monoclinic CuZnS2O8 (C2/m), (001) plane strained biaxially by +2.25%, remaining dimensions unchanged
functional: HSE06
nearest-neighbor distance averaged over all atoms: 1.551 Å
shortest O–neighbor distance in the first coordination shell: 1.459 Å
distance from O to its farthest first-shell neighbor: 1.487 Å

monoclinic ZnAl2SiN4 (Pm)
functional: r²SCAN
average nearest-neighbor distance at the 4-coordinate Si site: 1.776 Å

tetragonal UNCl (P4/nmm)
functional: r²SCAN
maximum atom-resolved spin moment: 1.993 Bohr magnetons

rhombohedral Cu4In2Sn (R-3m), P = 6 GPa
functional: r²SCAN
volume: 16.2 Å³/atom